[PBEsol on rescaled r2SCAN geometries] Cu3Al [#59], isolated [001] wire in vacuum, 0.49 nm in diameter,, a shorter than b, 7 atoms per repeat, as Al2Cu5 (remark: not checked against measurements; partly reconstructed from the ideal cut; run without spin, though it may be magnetic): energy ΔE above the bulk crystal at T = 0 K with Al metal as the reservoir for atoms in excess of stoichiometry = 1.239 eV/atom, excess energy per unit nominal surface area at 0 K with metallic aluminum as the reference for surplus atoms = 2.03 J m-2